Calculated properties

Formula & Symmetry & Case & Method & Remark & Result & experiment \\
\hline
pyrite-type PdSe$_2$ & - & - & DFT-PBE & - & average DOS within approximately ±0.4 eV of the Fermi level 0.562 states/eV per atom & - \\
SnSi2O6 & C222 & - & DFT-PBEsol & - & minimum optical phonon frequency ω$_{min}$ at the Γ point (imaginary modes negative) -84.22 1/cm; average high-frequency dielectric constant 2.563; n$_{avg}$ (long-wavelength limit, mean over directions) 1.601 & - \\
ZrHf$_3$O$_8$ & Cmmm & in the ZrTi$_3$O$_8$ lattice & HSE03 & - & calculated lowest direct bandgap 5.668 eV & - \\
CoAg3 & Pmm2 & - & DFT-r2SCAN & - & average DOS within approximately ±0.2 eV of the Fermi level 0.354 states/eV per atom; mean Fermi speed 6.457 10⁵ m/s; spin polarization ratio near the Fermi energy -33.28 %; max. atomic spin moment m$_s$ 2.059 μ_B & - \\
Zn$_4$SSe$_3$ & P-6m2 & - & DFT-r2SCAN & - & ρ 4.814 g/cc; mean NN distance 2.369 Å; lattice constant a 4.076 Å; mean Zn-site bond distance (CN = 5) 2.675 Å & - \\
SiSn & Pm-3m & - & vdW-DF-cx & - & average DOS within approximately ±0.2 eV of the Fermi level 0.531 states/eV per atom; mean Fermi speed 14.48 10⁵ m/s; energy relative to the R-3m phase 129.7 meV/atom & - \\
Pb$_2$HfTiO$_6$ & P4/mmm & - & mBJ & - & calculated lowest direct bandgap 3.087 eV & - \\
Ba4ZrO6 & R-3c & - & DFT-PBEsol & - & heat of formation -2.92 eV/atom & - \\
WMoTe$_4$ & - & 2D sheet & DFT-PBE & - & minimum optical phonon frequency ω$_{min}$ at the Γ point (imaginary modes negative) 71.48 1/cm & - \\
TiCl$_3$ & P-31m & - & DFT (LDA) & - & heat of formation -1.94 eV/atom & TiCl3 (trigonal): formation enthalpy = -721.7 kJ/mol (298 K) \\
Co$_3$Ni$_4$Ge$_4$ & P3m1 & (11-20)-plane biaxial strain: -0.5% & PET-OMat-S (machine-learned potential) & - & atomic volume 12.3 Å³/atom & - \\
MgPbS$_2$ & R3m & - & DFT-PBEsol & - & minimum optical phonon frequency ω$_{min}$ at the Γ point (imaginary modes negative) 28.22 1/cm & - \\
Sc$_2$ZnPb & P4/mmm & - & TPSS & - & average DOS within approximately ±0.2 eV of the Fermi level 0.629 states/eV per atom; mean Fermi speed 3.176 10⁵ m/s & - \\
hexagonal Y$_2$O$_3$ & P-3m1 & - & r2SCAN+D3(BJ) & - & calculated lowest direct bandgap 5.266 eV & Y2O3 (Ia-3): band gap = 5.6 eV (approximate) \\
Na$_2$Ti$_3$Cl$_8$ & R-3m & - & DFT-PBE & - & total magnetic moment per atom 0.46 μ_B/atom & - \\
AgCu2Al & F-43m & - & DFT-PBE & - & heat of formation -0.07 eV/atom & - \\
Sn$_2$Ge$_2$SSe$_3$ & Pm & - & optB88-vdW & doubtful: it includes the strain energy of another functional's geometry & heat of formation -0.39 eV/atom & - \\
GeSnSe$_4$ & - & 2D sheet & DFT-HSE06 & - & ionization energy 6.24 eV & - \\
Na$_2$VF$_6$ & C2/m & - & BLYP & doubtful: it includes the strain energy of another functional's geometry & energy relative to the P-3m1 phase -31.32 meV/atom & - \\
RuCoNiSi$_6$ & P3m1 & - & DFT-PBE & - & heat of formation -0.38 eV/atom & - \\
Cu$_4$InBi & P-6m2 & 4 GPa & DFT-r2SCAN & - & atomic volume 16.0 Å³/atom & - \\
NaSr2CBr & P4mm & - & PET-OMAD-S (machine-learned potential) & - & atomic volume 30.2 Å³/atom & - \\
rock-salt GaP & Fm-3m & 1.5 GPa & vdW-DF-cx & - & average DOS within approximately ±0.2 eV of the Fermi level 0.516 states/eV per atom; mean Fermi speed 8.517 10⁵ m/s & - \\
Janus SnSSe & P3m1 & at 1.5 GPa & PET-OMAD-S+D3(BJ) (machine-learned potential) & - & atomic volume 21.5 Å³/atom & - \\